weberite-type Y₃TaO₇ (space group #20), V_Ta (q = 0) defect, Ta-rich chemical potentials by DFT (r2SCAN) -> unrelaxed defect formation energy 19.45 eV, ΔM_net 3 μB